r²SCAN+rVV10 run on Mg3CdTe4 (P-43m), interstitial Na, an ordered alloy (remark: the guest may have taken a host atom's site; this charge state isn't settled) finished: distance from the Na atom to its nearest neighbour, Te (charge -1) = 2.85 Å